Computed values

Hg₃TeS₂ in Imm2 (temperature: 300, doping: 20) was studied in scattering in proportion to the density of states in r2SCAN with spin-orbit coupling, where its Seebeck coefficient with 10²⁰ electrons per cm³ at 300 K, with scattering in proportion to the density of states equals -3 μV/K and its Seebeck coefficient with 10²⁰ holes per cm³ at 300 K, with scattering in proportion to the density of states equals 41 μV/K.
BiAuCa in F-43m (temperature: 300, doping: 20) was studied in scattering in proportion to the density of states in r2SCAN with spin-orbit coupling, where its Seebeck coefficient with 10²⁰ electrons per cm³ at 300 K, with scattering in proportion to the density of states equals -21 μV/K and its Seebeck coefficient with 10²⁰ holes per cm³ at 300 K, with scattering in proportion to the density of states equals -20 μV/K.
Within scattering in proportion to the density of states in r2SCAN with spin-orbit coupling, rock-salt lanthanum phosphide in Fm-3m (temperature: 300, doping: 20) is found to have a Seebeck coefficient with 10²⁰ electrons per cm³ at 300 K, with scattering in proportion to the density of states of -30 μV/K and a Seebeck coefficient with 10²⁰ holes per cm³ at 300 K, with scattering in proportion to the density of states of 56 μV/K.
Within scattering in proportion to the density of states in r2SCAN with spin-orbit coupling, Bi₂Cd₂LiK in P-3m1 (temperature: 300, doping: 20) is found to have a Seebeck coefficient with 10²⁰ electrons per cm³ at 300 K, with scattering in proportion to the density of states of -5 μV/K and a Seebeck coefficient with 10²⁰ holes per cm³ at 300 K, with scattering in proportion to the density of states of 35 μV/K.